Computed values

| formula | space group | case | method | remark | result |
|---|---|---|---|---|---|
| monoclinic HfO2 | P21/c | Rh on Hf's site, charge -2, spin 1/2, about C1 symmetry, nucleus: O with 2 Hf at 1.99 to 2.09 Å and 1 Rh at 2.02 Å, 2.02 Å from the atom with the most spin | DD-PBE0 on HSE06 geometries | - | isotropic hyperfine parameter a for ¹⁷O -3.62 MHz; anisotropic ¹⁷O hyperfine coupling constant b (A∥ = a + 2b) -0.62 MHz; quadrupolar coupling constant χ of oxygen-17 -3.29 MHz; spin density integrated over the atom's Voronoi cell -0.001 electrons |
| zircon-type ZrSiO$_4$ | - | N$_{O}$–v$_{O}$ center, charge +2, spin 1/2, about Cs symmetry, nucleus: Zr with 6 O at 2.05 to 2.33 Å and 1 N at 2.23 Å, 2.23 Å from the atom with the most spin | PBEsol on HSE06 geometries | - | e²qQ/h (⁹¹Zr) -56.5 MHz; spin density integrated over the atom's Voronoi cell -0.008 electrons |
| amorphous Ga2O3 | - | Ga atom (bonded to 5 O; 2.97 Å from the defect) at interstitial H (charge -1; as a hydroxyl; nearest metals Ga at 2.4 Å, Ga at 2.4 Å, Ga at 2.5 Å, Ga at 3.0 Å and Ga at 3.2 Å) | HSE06 on r2SCAN geometries | such values missed their lab check; a learned potential made the glass; metals trap two of the electrons | ⁷¹Ga NMR quadrupolar coupling parameter C_Q 24.3 MHz |
| cubic ordered AlSb$_{0.125}$As$_{0.875}$ | F$\bar{4}$3m | Mo$_{i}$ defect, atomically ordered alloy | r2SCAN with HSE06 band edges | a lower state may be missing; less sure for a partly filled d or f shell; a charge may not be stable | transition level ε(1+/2+) measured from the VBM 0.29 eV; transition level ε(1+/2+) measured down from the CBM 1.36 eV |
| cerium-doped Zn$_2$SnO$_4$ (P$_{4122}$) with Ce substituting on 3.12% of Zn sites (7.7×10²⁰ cm⁻³) | - | r2SCAN cell dimensions of the dopant-free crystal, periodic neutral dopants on 4-coordinate sites with O ligands, spin-orbit effects excluded | LAK on r2SCAN geometries | the same calculation in HSE06 missed its lab check; the relaxation didn't fully converge | optical band gap widening of the undoped host with the same number of electrons in the rigid-band model 0.942 eV; optical effective mass of the undoped host in the rigid-band approximation at the same electron concentration 0.400 mₑ; unscreened plasma frequency ħω_p (rigid-band model of the undoped host, same electron density) 1.63 eV |
| CH$_2$CHCH$_2$* → CH$_2$CCH$_2$* + H* on Ni-precovered, Si-terminated NiSi$_2$(111) (15.6 Ni/nm²) | - | A = 1.15 nm² | optB88-vdW//rev-vdW-DF2 | not checked against measurements | ΔE of reaction with adsorbates at infinite separation 0.95 eV |
| [Ce(C$_6$H$_4$NO$_2$)(H$_2$O)$_7$]²⁺ dissolved in water | - | capped square antiprismatic, doublet, ligand bound by 1 carboxyl O and 1 ring N; ligand, in any protonation state: picolinate | B3LYP-D4/C-PCM with no outer waters | - | cerium–carboxyl oxygen bond length 2.452 angstrom; length of the bond between Ce and the ring N of the ligand 2.678 angstrom; shortest Ce–OH2 bond length 2.605 angstrom; longest Ce–O(H2O) bond 2.635 angstrom |
| clean (111) surface of palladium | - | C atom (bonded to H, 2 C and Ru; C-C 1.44 to 1.48 Å, C-Ru 2.14 Å; one of 2 alike) of intact adsorbed Ru(EtCp)2, surface coverage 0.95 nm⁻² | r2SCAN on r2SCAN+rVV10 geometries | partly dissociated, with a bond stretched by over 18% | initial-state Bader charge of C (no core hole) -0.12 e; final-state Bader charge of C, including the core-hole charge -1.15 e; adsorbate Bader electron gain in the core-hole state (overstates charge transfer) 0.89; difference between the highest and lowest initial-state C 1s shifts of like atoms 0.12 eV |
| non-crystalline In-Zn oxide of metal composition In:Zn = 1:1 | - | In atom (bonded to 6 O; 3.45 Å from the defect) at an O vacancy (charge +2; the missing O was bonded to 3 In and 1 Zn; nearest metals Zn at 1.8 Å, In at 2.5 Å, In at 2.7 Å, In at 2.7 Å and Zn at 3.0 Å) | DFT (r2SCAN) | such values missed their lab check, which had only other elements; a learned potential made the glass; includes a lasting rearrangement of the glass | ¹¹⁵In nuclear quadrupole coupling constant (C_Q) -268 MHz; electric-field-gradient (EFG) asymmetry η 0.71 |
| amorphous-phase TiO$_2$ | - | one N2 molecule, at one cell's bottleneck, in a ring of 5 Ti and 5 O atoms, centred 1.59 Å from the nearest atom of the undisturbed glass, closest contact N to O 2.25 Å, at the transition state | r2SCAN+rVV10 | a learned potential made the glass; bonds of the glass change | ω$_{harm}$ of the guest (highest mode, fixed host) 2330 cm-1; 2nd highest harmonic frequency from the guest-only partial Hessian 370 cm-1; harmonic wavenumber ν̃ of the 3rd highest guest mode in a rigid glass matrix 350 cm-1; 4th highest harmonic normal-mode frequency of the gas species with the glass network fixed 310 cm-1; 5th highest harmonic normal-mode frequency of the gas species with the glass network fixed 260 cm-1 |
| Zn substituting for Cu at the (112)[1-10] symmetric tilt grain boundary in θ-CuAl2 | - | 1.21 solute atoms per nm² | DFT (r2SCAN) | not checked against measurements; may include another fault beside the boundary; a lower structure may exist | most-stable-site segregation energy, bulk CuAl$_2$ same-site reference, negative when bound -0.15 eV |
| the reaction AlH3(N(CH3)3)* → AlH2(N(CH3)3)* + H* on Rh(111) precovered with 1.9 acac per nm² | - | 1.57 nm² cell, acac: acetylacetonate | RPBE//rev-vdW-DF2 | the clean surface's cell may differ in width; the top lies below the separated reactants or products | change in apparent activation energy relative to the clean surface, both measured from the gas phase 0.64 eV |